Calculations on rhombohedral GaSb2Se [No. 160] with HSE06 yield a theoretical bandgap energy of 0.00 eV.